When an O vacancy near the interface of SiO2 on the polar faces of GaN (6.1 Å into the amorphous SiO2 from interface 1, the Ga face, (0001), of GaN against SiO2, total charge 0, reaction: Si-Si + a free H atom → Si• + H-Si, or a bridge of H) is calculated with r2SCAN+rVV10 (remark: one path at one site in one model; the start was held apart, and is no minimum; not checked against measurements), the initial-state total energy relative to the neutral site and atomic H in vacuum is -0.17 eV.
When a regular Si-O bond near the interface of HfO2/nitrided SiO2 on Si(001) (1.4 Å into the amorphous SiO2 from interface 2, the first interface of SiO2 with HfO2, total charge 0, reaction: among the atoms of Si-O + a free H atom, a step that breaks Hf-O and Hf-O and forms Hf-O, Hf-O, Hf-O and O-H) is calculated with DFT-HSE06 (remark: one path at one site in one model; may include a change elsewhere in the stack; not checked against measurements), the initial-state total energy relative to the neutral site and atomic H in vacuum is 0.02 eV.